Formula, Case, Theory, Remark, Oxygen-17 quadrupolar coupling C_Q [MHz]
low-density a-InGaZnO₄ (ρ = 5.24 g/cm³), "O atom (bonded to 2 Ga and 1 Zn at 1.86 to 2.04 Å), defect-free, melt-quenched sample 4", HSE06 on r2SCAN geometries, such values missed their lab check; a learned potential made the glass, 6.40